Q: What does r2SCAN give for ScTi4N6(001) surface in Cmcm, no. 63?
A: The surface formation energy is 1.71 J/m^2.

Q: What does r2SCAN give for Zr3Pd4P3(201) surface in Pnma, no. 62?
A: The surface formation energy is 1.66 J/m^2.

Q: What does r2SCAN give for CaNi2In2(40-1) surface in C2/m, no. 12 (NM calculation)?
A: The surface formation energy is 0.90 J/m^2.

Q: What does r2SCAN+rVV10 give for RuOs2Te6(100) surface in Pbca, no. 61?
A: The surface formation energy is 1.26 J/m^2.